| compound | symmetry | case | theory | remark | result |
|---|---|---|---|---|---|
| substrate-free Hf0.5Zr0.5O2 film 5 cation layers thick, cut parallel to the (100) plane of the tetragonal P42/nmc crystal | - | indices in the a, b, c = 3.6, 3.6, 5.2 Å setting, Hf/Zr alternating plane by plane, adsorbate-free | one-shot HSE06 on r2SCAN+rVV10 orbitals and geometries | not checked against measurements | γ_surf (mean of both faces) 1.55 J/m2; energy above the bulk monoclinic (P21/c) polymorph 845.3 meV per cation; relative energy of the parent bulk polymorph, referenced to bulk monoclinic P21/c 125.5 meV per cation |
| bond-breaking step that turns adsorbed Al(CH3)Cl2 into adsorbed Al(CH3)Cl plus chlorine adatom on Al/Ir-terminated IrAl(110) | - | - | rev-vdW-DF2 | this method missed its lab check | Ea from the adsorbed reactant 0.24 eV; transition-state energy referenced to the vapor-phase reactant -1.70 eV |
| Ca2SnO4 in the Ruddlesden-Popper structure | - | at zero stress | LDA | not checked against measurements | energy relative to 1 perovskite CaSnO3 + 1 rock-salt CaO 153.0 meV per formula unit |
| cubic GaP | #216 | 1/2[1-10](111) slip, on the shuffle plane | LDA on r2SCAN geometries | not checked against measurements | γus (normal relaxation only) 1435 mJ/m² |
| NO on Ni/Si-terminated NiSi(111) | - | - | rev-vdW-DF2 | this method missed its lab check | adsorption energy E_ads (negative = bound) -2.82 eV; E_form (ref. NH3(g), H2O(g), H2(g)) 1.39 eV |
| hexagonal MoP | #187 | unsupported nanowire of diameter 0.63 nm with its axis along [10-10], made, wire stoichiometry Mo6P6, 12 atoms in the 1D unit cell | r²SCAN | this method missed its lab check on elements' work functions; partly reconstructed from the ideal cut | Φ 4.46 eV |
| monoclinic (P21/c) ZrO2 with Si on 12.5% of the cation sites | - | stress-free, one quasi-random Zr28Si4O64 cell | r2SCAN+rVV10 | the monoclinic phase is strongly distorted; a more distorted form of the stress-free monoclinic phase is lower | mass density 5.571 g cm⁻³; effective phonon frequency of the polar modes 326 cm⁻¹ |
| Gd-substituted wurtzite AlN (8.33% cation-site substitution) | - | (0001) thin film under +3% biaxial strain, one quasirandom Al44Gd4N48 supercell | r2SCAN+rVV10 | not checked against measurements | cell length a 3.264 Å; lattice constant c 4.927 Å |
| rutile cell of 8 TiO2 formula units with 2 Ti replaced with Al and 1 O atom removed | - | lowest arrangement found, (101) film strained 50% of the way to the lattice of SnO2, space group P1, the ideal rutile cell's axes, single domain at 0 K and fixed strain | GGA-PBEsol | the same calculation in r2SCAN+rVV10 missed its lab check; the cell is polar, so this may be a frozen ferroelectric's response; r2SCAN+rVV10 missed a lab check of how strain shifts anatase's soft mode; undoped rutile TiO2 comes out much too soft | electric-field-induced polarisation at 1 MV/cm along the softer of the two film-normal directions 7.00 μC cm⁻²; out-of-plane energy storage density at 1 MV/cm (softer polarity) 3.47 J/cm³ |
| clean TiN(100) surface | - | full inhibitor layer of hexafluoroacetylacetone (enol) (bound by Hhfac → C5HO2F6* + ½ H2), supercell area 1.78 nm², surface density 2.8 molecules per nm² | rev-vdW-DF2//r2SCAN+rVV10 | r2SCAN+rVV10 missed its lab check on layers' densities and losses; its electronic state is in doubt; the full layer is bonded otherwise than a lone molecule | average energy change of the reaction per molecule -2.29 eV; reaction energy for refilling the vacancy left by the most weakly bound molecule -1.45 eV |
| Zr5GeSb3 | P63/mcm | r2SCAN structure | GGA-PBEsol | - | specific Sharvin conductance, (0001) plane 0.346 ×10¹⁵ S/m²; specific Sharvin conductance, (10-10) plane 0.248 ×10¹⁵ S/m²; specific Sharvin conductance, (11-20) plane 0.250 ×10¹⁵ S/m²; specific Sharvin conductance, (10-11) plane 0.313 ×10¹⁵ S/m² |
| hydroxylated wz-ZnO(0001) with 5.6 bridging OH per nm² | - | reaction O-InMe2* + H2O → O-InMe(OH)* + CH4 (co-reactant's ligand exchange; following O-H* + InMe3 → O-InMe2* + CH4; the grafted In is bonded to one O and one OH of the surface), A = 1.08 nm² per surface cell | transition-state theory on RPBE//r2SCAN+rVV10 | r2SCAN+rVV10 missed its lab check on barriers; the polar slab has an unscreened field | common logarithm of the rate constant in s⁻¹ for the adsorbed reactant to cross the barrier at 400 °C 5.2 |
| amorphous Ga-Zn oxide (Ga:Zn = 1:2) | - | O atom (neighbours Ga at 1.95 Å (which has 4 O), Ga at 1.95 Å (4 O), Ga at 1.97 Å (3 O), Zn at 2.20 Å (4 O); 2.59 Å from the defect) at an O vacancy (charge 0; the missing O was bonded to 2 Ga and 2 Zn; nearest metals Ga at 1.6 Å, Ga at 1.7 Å, Zn at 2.6 Å, Zn at 2.8 Å and Zn at 3.3 Å) | r²SCAN | such values missed their lab check; a learned potential made the glass; includes a lasting rearrangement of the glass | C_Q (e²qQ/h) of ¹⁷O 2.65 MHz; electric-field-gradient (EFG) asymmetry η 0.23 |
| bixbyite In2O3 | - | nearest-neighbor Zn_In–V_In pair, at the energy minimum of the migration path | GGA-PBEsol | the pair may not be bound; a rival form or path lies close; not checked against measurements | lowest of the three principal elastic dipole components, charge -4, Fermi level pinned to the VBM (positive = lattice dilation) 4.7 eV; median eigenvalue of Pij for q = -4 and EF = Ev (positive = lattice expansion) 5.3 eV; largest eigenvalue of the defect force-dipole tensor at charge -4, with the Fermi level at the valence band edge (positive when the defect expands the lattice) 9.6 eV |
| β-Ga2O3 | #12 | nearest-neighbor C_O–N_O pair, lowest formation energy configuration for each q | HSE | not checked against measurements | relaxation volume at charge +1, Fermi level at the top of the valence band 6.3 Å^3; defect relaxation volume in charge state +1 at EF = E_CBM 13.7 Å^3; strain derivative of the defect formation energy, dE_f/dε, for biaxial tension in the (001) plane, q = +1, EF at the VBM -55 meV/%; first derivative of the defect formation energy with respect to tensile strain, [100] uniaxial stress, q = +1, Fermi level pinned at the top of the valence band 50 meV/% |
| gas-phase DI channel e⁻ + GeHCl2 → 2e⁻ + GeHCl⁺ + Cl | - | - | B2GP-PLYP-D3(BJ)//ωB97X-D3(BJ) | not checked against measurements | 0 K thermochemical threshold energy 11.88 eV |
| Si3H8 adsorbed on Ru/Si-terminated CsCl-type RuSi(110) | - | - | optB88-vdW//rev-vdW-DF2 | the same calculation in rev-vdW-DF2 missed its lab check; an adsorbate has partly split | adsorption energy E_ads (negative = bound) -3.48 eV; formation energy ΔEf with respect to gaseous SiH4 and H2 -3.28 eV |
| gas-phase dissociative ionization e⁻ + PPhCl2 → PPhCl + Cl⁺ + 2 e⁻ | - | - | PBE0-D3(BJ)//ωB97X-D3(BJ) | not checked against measurements | 0 K thermochemical threshold energy 16.20 eV |
| a-InGaZnO (In:Ga:Zn = 10:1:1) | - | O atom (bonded to 2 In and 2 Ga; 3.37 Å from the defect) at interstitial H (charge -1; as H on metal; nearest metals In at 1.8 Å, In at 2.7 Å, In at 2.7 Å, In at 3.1 Å and In at 3.1 Å) | LAK on r2SCAN geometries | such values missed their lab check; a learned potential made the glass; usually not the lowest form at this charge; the sign means little, as η is near 1 | C_Q (e²qQ/h) of ¹⁷O 1.36 MHz |
| slab model of the orthorhombic Pca21 HfO2 (001) surface (free-standing, 6 cation layers) | - | polar axis along c, uptake of 1 HF per face per 26 Å² cell, face polarity as cut | HSE06 on r2SCAN+rVV10 geometries | not checked against measurements; the film left that phase as it relaxed, and what it became depends on the search; sensitive to the arrangement of H | vacuum level difference between the polar faces (positive minus negative) 1.11 eV |
| superlattice of alternating (110) layers of rock-salt SrO and BaO | - | 1 cation planes alternating with 1, at zero stress, P4mm space group, pseudo-cubic axes ordered a ≤ b | PBEsol on r2SCAN+rVV10 geometries | not checked against measurements | average strontium Born charge along a 2.45 e; average Born effective charge of Sr along the b axis 2.45 e; average Born effective charge of Sr along the c axis 2.51 e; average barium Born charge along a 2.77 e; average Born effective charge of Ba along the b axis 2.77 e; average Born effective charge of Ba along the c axis 2.68 e |
| loss of F⁻ from SiF(OH) on gas-phase electron attachment to leave neutral Si(OH) | - | - | r2SCAN-D4//ωB97X-D3(BJ) | not checked against measurements | 0 K thermochemical threshold energy 3.14 eV |
| a-InGaZnO (In:Ga:Zn = 4:2:3) | - | O atom (bonded to 2 In, 1 Ga and 1 Zn; 3.51 Å from the defect) at an O vacancy holding one H (charge +1; as H on metal; the missing O was bonded to 1 In, 1 Ga and 2 Zn; nearest metals Zn at 1.9 Å, Zn at 2.0 Å, Ga at 2.9 Å, Ga at 3.0 Å and In at 3.7 Å) | r²SCAN | such values missed their lab check; a learned potential made the glass; includes a lasting rearrangement of the glass | C_Q (e²qQ/h) of ¹⁷O 2.63 MHz; electric-field-gradient (EFG) asymmetry η 0.75 |
| MeSH adsorbed on Mo(110), with half a layer of O in threefold hollows (2×1) | - | coverage 0.89 per nm², intact | r2SCAN+rVV10 | not checked against measurements; at best metastable, as a reacted form is lower in r2SCAN+rVV10 | adsorption energy (negative if bound) -1.17 eV |